First-principles data

We ran HISS on Zr<sub>3</sub>N<sub>2</sub>(1 0 0) surface (space group Immm) (thickness t = 9.8 Å) (remark: doubtful: it includes the strain energy of another functional's geometry) and found that its surface energy γ is 2.77 J/m².